First-principles data

Crystal, Space group, Case, Functional, Result
diamond (C), -, "substitutional nitrogen adjacent to substitutional silicon, charge 0, spin 1/2, about Cs symmetry, nucleus: C with 4 C at 1.48 to 1.55 Å, 1.48 Å from the atom with the most spin, mean of 2 alike", HSE06, isotropic ¹³C hyperfine coupling constant -26.4 MHz; anisotropic ¹³C HFC A_aniso (A∥ = A_iso + 2A_aniso) 1.01 MHz; Voronoi spin population of the atom -0.003 electrons; s-orbital spin population in the atom's PAW sphere -0.004 electrons; spin-up minus spin-down p occupation in the atom's PAW sphere -0.017 electrons
3C-SiC, F-43m, "B on Si's site next to C on Si's site, 3C polytype, charge 0, spin 1/2, about Cs symmetry, nucleus: C with 4 C at 1.57 to 1.68 Å, part of the defect, 1.57 Å from the atom with the most spin", PBEsol on HSE06 geometries, isotropic ¹³C hyperfine coupling constant -16.9 MHz; anisotropic ¹³C HFC A_aniso (A∥ = A_iso + 2A_aniso) 0.86 MHz; Voronoi spin population of the atom 0.001 electrons